formula  space group  method  result
monoclinic CdSnGeO5  C2/c, monoclinic  DFT (r2SCAN)  electric field gradient V_zz at Cd 16.8 ×10²¹ V/m²; quadrupole asymmetry parameter for cadmium 0.69; electric field gradient V_zz at Sn -11.5 ×10²¹ V/m²; quadrupole asymmetry parameter for tin 0.25; electric field gradient V_zz at Ge -2.87 ×10²¹ V/m²; quadrupole asymmetry parameter for germanium 0.90
Sm2Zn(SO4)2(TeO3)2  P-1  DFT (r2SCAN)  electric field gradient V_zz at Zn 4.44 ×10²¹ V/m²; quadrupole asymmetry parameter for zinc 0.99; magnitude of the Zn quadrupole coupling constant 13.1 MHz; maximum zinc nuclear quadrupole resonance (NQR) frequency 3.47 MHz; electric field gradient V_zz at Te -49.0 ×10²¹ V/m²; quadrupole asymmetry parameter for tellurium 0.15
rhombohedral Ba3Rh7Si2  R-3m, rhombohedral  DFT (r2SCAN)  electric field gradient V_zz at Si -3.46 ×10²¹ V/m²; quadrupole asymmetry parameter for silicon 0.00
C2H12N6O8S2Zn  I-42d  r2SCAN+rVV10  electric field gradient V_zz at Zn 5.22 ×10²¹ V/m²; quadrupole asymmetry parameter for zinc 0.00; magnitude of the Zn quadrupole coupling constant 15.4 MHz; maximum zinc nuclear quadrupole resonance (NQR) frequency 4.62 MHz; electric field gradient V_zz at C 2.78 ×10²¹ V/m²; quadrupole asymmetry parameter for carbon 0.02
BiSb2As  R3m  r2SCAN+rVV10  electric field gradient V_zz at Bi -3.70 ×10²¹ V/m²; quadrupole asymmetry parameter for bismuth 0.00; magnitude of the Bi quadrupole coupling constant 37.7 MHz; maximum bismuth nuclear quadrupole resonance (NQR) frequency 6.29 MHz; electric field gradient V_zz at As -4.99 ×10²¹ V/m²; quadrupole asymmetry parameter for arsenic 0.00
AuCu3-type ScIn3  Pm-3m, cubic  DFT (r2SCAN)  electric field gradient V_zz at Sc 0.00 ×10²¹ V/m²; electric field gradient V_zz at In 10.5 ×10²¹ V/m²; quadrupole asymmetry parameter for indium 0.00; magnitude of the In quadrupole coupling constant 196 MHz; maximum indium nuclear quadrupole resonance (NQR) frequency 32.7 MHz
monoclinic NaBiIn2Br6  P21/c, monoclinic  r2SCAN+rVV10  electric field gradient V_zz at Na 0.27 ×10²¹ V/m²; quadrupole asymmetry parameter for sodium 0.26; magnitude of the Na quadrupole coupling constant 0.677 MHz; maximum sodium nuclear quadrupole resonance (NQR) frequency 0.342 MHz; electric field gradient V_zz at Bi 3.86 ×10²¹ V/m²; quadrupole asymmetry parameter for bismuth 0.95
BaNi2As4  Fddd  DFT (r2SCAN)  electric field gradient V_zz at Ba 4.34 ×10²¹ V/m²; quadrupole asymmetry parameter for barium 0.60; magnitude of the Ba quadrupole coupling constant 24.8 MHz; maximum barium nuclear quadrupole resonance (NQR) frequency 13.1 MHz; electric field gradient V_zz at Ni -1.54 ×10²¹ V/m²; quadrupole asymmetry parameter for nickel 0.58